Computed values

Q: What does DFT-r2SCAN give for an ordered alloy formed by replacing 1 out of every 16 Si atoms with C in Si (silicon) [Fd-3m] (neutral Si15C supercell, space group F-43m, (111)[11-2] shear, all other stress components relaxed)?
A: The energy increase ΔE relative to the unsheared crystal at 21% shear strain is 124.9 meV/atom, the energy increase ΔE relative to the unsheared crystal at 24.5% shear strain is 160.3 meV/atom, the energy increase ΔE relative to the unsheared crystal at 28% shear strain is 197.1 meV/atom, the energy increase ΔE relative to the unsheared crystal at 31.5% shear strain is 234.8 meV/atom and the energy increase ΔE relative to the unsheared crystal at 35% shear strain is 272.1 meV/atom.

Task: estimate the RPBE//rev-vdW-DF2 result for SiN(CH3)2(ads) → N(CH3)2(ads) + Si(ads) on the Mo(111) surface (remark: not checked against measurements).
Answer: ΔE of reaction with adsorbates at infinite separation -0.22 eV